First-principles data

compound  symmetry  system  observed  functional  remark  result
Li18Si5Ge3  P3m1, #156  -  -  PET-OMat-S (machine-learned potential)  -  Hill shear modulus 28.08 GPa; Hill Young's modulus E_H 67.36 GPa; maximum zone-centre vibrational frequency of the computational cell 447.6 cm-1; enthalpy of mixing ΔH_mix from the P63/mmc end members Li9Ge4 and Li9Si4 1.733 meV atom⁻¹; Poisson's ratio (Voigt–Reuss–Hill average) 0.200; longitudinal wave velocity of the polycrystalline aggregate 6.059 km s⁻¹
fluorite-type LaH2(110) surface  -  film thickness 9.9 Å  -  r²SCAN+D4  -  electron work function 1.6 eV
Ru3Pt  Imm2, #44  neutral point defect V_Ru (next to 3 Pt and 9 Ru), 36-atom simulation cell, Ru-rich chemical potentials  -  PBEsol  -  defect formation energy 2.0 eV
Li2TaNbO6  R3  Hf substituting for Ta, 1 in 4  -  PBEsol  -  a-axis length 5.149 angstrom; length of lattice vector c 13.86 angstrom; average nearest-neighbor distance at the 6-coordinate dopant site 2.061 angstrom; relative change in mean atomic volume 0.931 %
HfZr2N3  P-3m1  Pb substituting for Zr, 1 in 8  -  WC  doubtful: it includes the strain energy of another functional's geometry  energy of substitution 7.0 eV
Ag5CuSn2  Pm, #6  point defect Au_Ag (site 2 of 5), +0.8% biaxial strain in the (001) plane (indexed on the ordered cell), 20% Au doping  -  optB86b-vdW  -  electronic DOS in a window of about ±0.4 eV centered on the Fermi energy 0.279 states/eV per atom
Cd2Al3CrS8  R-3m, #166  -  -  PBE  -  reciprocal of the direction-averaged inverse hole effective mass 1.357 m₀; Hill shear modulus 34.14 GPa; Hill Young's modulus E_H 89.67 GPa; maximum zone-centre vibrational frequency of the computational cell 410.5 cm-1; largest single-site spin moment (m_max) 2.677 Bohr magnetons; enthalpy of mixing ΔH_mix from the Fd-3m end members CdCr2S4 and CdAl2S4 -2.304 meV atom⁻¹
Ta  -  (110) film, about 14 Å thick, with Fe for the outermost Ta  -  PBE  -  electron work function 4.0 eV
WMoO6  Pm  sheet, 2 layers  -  optB86b-vdW  doubtful  ionization potential (IP) 8.9 eV
B1 BaTe(110) surface  -  film thickness 5.0 Å  BaTe (cubic, Fm-3m): electron affinity = 1.43 eV (298 K)  PBE+D3  -  electron affinity (EA) 1.7 eV
orthorhombic SrZrO3(001) surface  Pnma, #62  film thickness 11.5 Å  -  PBE  -  ionization potential (IP) 5.4 eV
Ru2GeSi(001) surface  P2_1, #4  film thickness 9.5 Å  -  MS2  doubtful: it includes the strain energy of another functional's geometry  surface energy σ 2.6 J m⁻²
Al3PN2  Cmc2_1, #36  -  -  MACE-MPA-0 (machine-learned potential)  -  mean atomic volume 13 Å^3/atom
wurtzite ZnSe  P63mc  (10-10) surface, 7.0 Å film  ZnSe (F-43m): surface energy = 0.6 J/m² ((110) face, fracture energy, fracture experiments)  PBE  -  surface energy σ 0.3 J m⁻²
Ni2B  I4/mcm  (101) surface, 4.9 Å film  -  LDA  doubtful: it includes the strain energy of another functional's geometry  surface energy σ 2.9 J m⁻²
HfO2(100) surface  C2/m, #12  film thickness 6.3 Å  -  r²SCAN  -  mean distance to the closest neighbouring atom 1.962 angstrom; slab thickness between the outermost nuclei 6.098 angstrom; minimum nearest-neighbour distance 1.866 angstrom
SiGe  P3m1  Bi substituting for Ge, 1 in 18  Si0.5Ge0.5 (alloy, amorphous): optical gap = 1.43 eV (film, hydrogenated a-Si,Ge:H, about 50 at.% Ge, magnetron sputtered, Tauc plot)  PBE  -  calculated widest band gap in the vicinity of the Fermi level 0.211 eV; calculated energy gap between occupied and unoccupied states 0.000 eV
3R-MoSe2  -  freestanding sheet, 1 layer thick  -  rev-vdW-DF2  -  ionization potential (IP) 5.5 eV
Sc2GaAlO6  R3, #146  neutral point defect Al_i, cell size N_atoms = 40  -  LDA  -  cell spin magnetic moment 0.932 Bohr magnetons; largest single-site spin moment (m_max) 0.200 Bohr magnetons
CsCl-type FeRh(110) surface  -  film thickness 4.3 Å  -  PBE  -  electron work function 4.7 eV
ZrTa2Ga9  C2/m, #12  -  -  LDA  -  electronic DOS in a window of about ±0.4 eV centered on the Fermi energy 0.216 states/eV per atom
ilmenite-type ZnTiO3  R-3  (10-11) surface, 8.4 Å film  bulk ZnTiO3 (R-3): band gap = 3.1 eV  PBE  -  calculated E_g 2.8 eV
MgP2SnS6  C2, #5  freestanding sheet, 1 layer thick  -  r²SCAN+rVV10  -  formation enthalpy -0.6 eV per atom
anti-NiAs-type NbN(10-10) surface  -  film thickness 12.8 Å  NbN (phase not stated): work function = 3.92 eV  PBEsol  -  electron work function 3.7 eV